Crystal	Symmetry	Case	Functional	Remark	Defect formation energy with EF halfway between the VBM and CBM [eV]
ordered BeGeAs0.5P1.5	C2, No. 5	point defect Sb_{Ge}, at the chemical potential limit most favorable to the defect	r²SCAN with HSE06 band edges	-	1.19
stibioclaudetite (SbAsO3)	-	point defect V_{O}, site 4e, (x, y, z) = (0.14, 0.21, 0.57), μ limit with the lowest defect E_form	r²SCAN+rVV10 with HSE06 band edges	further charges may be stable	1.09